Simulation summary

monoclinic Mg₂MnWO₆ in P2₁/c, AFM stacking of FM (001) layers | GAM | largest atomic spin magnetic moment: 4.507 μ_B | energy relative to the FM-initialized state: -1.58 meV per Mn atom
hexagonal ordered Li₃As₀.₅P₀.₅ in P6̄m2 | PET-OMat-S+D3(BJ) (machine-learned potential) | formation energy per atom: -0.8 eV atom⁻¹